Computed values

Compound	Symmetry	System	Functional	Remark	Result
SiC (silicon carbide)	P6$_3$mc	brittle cleavage on a (0001) plane containing an interstitial hydrogen layer, polytype 4H, H areal density 24.4 atoms/nm² (2 per primitive in-plane cell), uncharged cell, interlayer spacing 1.89 Å at the cut, Si and C terminations on opposite sides	PBEsol on rescaled r²SCAN geometries	not checked against measurements; the guests by themselves already part the crystal	peak traction (in rigid separation, estimated at r2SCAN's peak opening) 0.29 GPa; relative change in the peak traction (from the pure crystal's, estimated at r2SCAN's peak opening) -99.5 %
MgAl2O4	Fd-3m	cleavage on the (311) plane, spinel structure, a cut that shares one atomic plane's atoms between the two sides, with O outermost on both sides	r²SCAN+rVV10 on r²SCAN geometries	not checked against measurements; this cut was chosen for its relaxed work, and a flat one may break fewer bonds	peak traction (in rigid separation, estimated at r2SCAN's peak opening) 40.0 GPa
NaCl	Fm-3m	cleavage on the (111) plane, cut between atomic planes 1.62 Å apart, with Na outermost on one side and Cl on the other	DFT-r2SCAN	not checked against measurements	peak traction (in rigid separation) 12.4 GPa; opening at the peak traction 1.400 Å